DFT results

LDA gives CsCl-type thorium monoantimonide a calculated bandgap energy of 0.0 eV.

HISS predicts that a two-dimensional (2D) nanosheet of Hf3SnSe8 (space group No. 10) (1L) has a calculated bandgap energy of 0.9 eV.